First-principles data

Q: What does GGA-PBEsol give for migration of Si atoms through the bulk iridium lattice (remark: the same calculation in r2SCAN missed its lab check)?
A: The Si_Ir–V_Ir pair migration barrier is 1.87 eV.